At the HSE06 (partly with r2SCAN force constants) + T-matrix and Boltzmann transport level, an interstitial Ni atom (Ni$_\text{i}$) in 4H-carborundum (4H polytype, neutral charge state, defect concentration 1 × 10²⁰ cm⁻³) (remark: the same calculation in r2SCAN missed its lab check; from a small supercell, whose images affect the defect strongly) shows a κ$_{L}$ (⊥ c, 300 K) of 217 W m-1 K-1 and a phonon thermal conductivity parallel to the c-axis at T = 300 K of 184 W m-1 K-1.
At the r2SCAN + T-matrix and Boltzmann transport level, Mo substituting for Ga (MoGa) in α-gallia (R$\bar{3}$c, rhombohedral) (defects of charge +3 at 1×10²⁰ cm⁻³, no scattering by free electrons or holes, mean over crystal directions) (remark: this method missed its lab check on dopants that give free carriers; the defect's scattering is probably a little low; the change in the bonds probably reaches beyond the atoms calculated) shows a lattice thermal conductivity at 300 K with defect scattering from force-constant changes only of 13.6 W m-1 K-1.